DFT (PBEsol) gives InScO3 in R3c (at 15 GPa) an effective mass of electrons of 0.41 mₑ.
DFT-LDA gives ordered Sn0.1Si0.4Ge0.5 in I-4 (-0.8% strain applied along the [001] axis) an effective mass of electrons of 0.26 mₑ.
mBJ predicts that Mg3InGaO6 in R3m has an effective mass of electrons of 0.43 mₑ.
SCAN predicts that K3TaO8 in I-42m (-1.6% biaxial strain in the (001) plane) has an effective mass of electrons of 1.55 mₑ.
AM05 predicts that vacancy-ordered double perovskite Rb2SnCl6 (-3% strain applied along the [110] axis) has an effective mass of electrons of 0.54 mₑ.
DFT (PBE) predicts that Ag2CdSiSe4 in Aem2 has an effective mass of electrons of 0.09 mₑ.
DFT-LDA predicts that ordered ZnS0.5Te0.5 in P3m1 (sheared by +3.38% between the [1-100] and [11-20] axes) (remark: doubtful: the gap is so narrow that the bands may be inverted) has an effective mass of electrons of 0.11 mₑ.
DFT (PBE) predicts that LiBiZr2O6 in P4/mmm has an effective mass of electrons of 0.46 mₑ.